DFT results

## HfZrVTe6 (R3)
vdW-DF results
net magnetization: 0.18 μ_B/atom

## La5ScSb6 (C2/m)
PBEsol results
ΔHf: -1.17 eV/atom